rev-vdW-DF2 run on bond scission of adsorbed CH3OH that gives CH2OH* and H* on ruthenium (10-11) finished: C-H distance in the transition state (breaking bond) = 1.47 Å, magnitude of the transition state's imaginary frequency (rigid slab) = 928 cm-1, net Bader charge on the adsorbate in the transition state = -0.11 e, zero-point correction to the forward barrier = -0.16 eV